First-principles data

When YRu2SiC (Cmcm) is calculated with PBEsol, the volume is 15 Å³/atom.

We ran PBEsol on hexagonal ReB2 and found that its product of λ and the phonons' mean square energy is 569 meV² and its logarithmic mean energy of the phonons that couple is 34.9 meV.

We ran r2SCAN+U on LiCr2SbO6 (R3) and found that its density-of-states mass of the electrons is 2.82 mₑ, its electrons' least distance to the next band, among the states near their edge is 0.41 eV, its electron mass in the lightest direction is 1.61 mₑ, its electron mass in the heaviest direction is 2.45 mₑ, its electrons' distance to the next band at their edge is 0.59 eV and its density-of-states mass of the holes is 13.25 mₑ.

We ran r2SCAN on Ba2ZnTeO6 (R-3m) and found that its calculated least direct gap is 2.82 eV.